DFT results

hydroxylated monoclinic HfO2(-111) surface (2.3 terminal OH/nm², 2.3 bridging OH/nm²), surface Hf atom (bonded to 6 O, and to O of the adsorbate; 1.6 Å below the adsorbate-free surface's top heavy atom; one of 2 alike) beside intact adsorbed SiPh(OMe)3, coverage 0.76 per nm²
functional: PBEsol ΔSCF on r2SCAN+rVV10 geometries
remark: its lab check passed, but had no case like this; its calibration, in a metal, may not carry over; less sure for a transition metal in a compound
core-level Hf 4f7/2 binding energy (from the vacuum level of the adsorbate-free surface, calibrated to one measured line): 21.08 eV

α-cristobalite SiO2(101) with 4.9 single silanols per nm², Hf atom (in C6H20HfN3O3Zr; bonded to 2 O and 3 N) of the adsorbed product of the step Zr-O-H* + Hf(NMe2)4 → Zr-O-Hf(NMe2)3* + HNMe2 (earlier: ZrCl4 binds at O-H and loses Cl as HCl, then H2O replaces the grafted group's Cl with OH, releasing HCl (three times)), coverage 0.61 per nm²
functional: r2SCAN ΔSCF on r2SCAN+rVV10 geometries
remark: its lab check passed, but had no case like this; its calibration, in a metal, may not carry over; the product may have lower forms; less sure for a transition metal in a compound
core-level Hf 4f7/2 binding energy (from the vacuum level of the adsorbate-free surface, calibrated to one measured line): 20.80 eV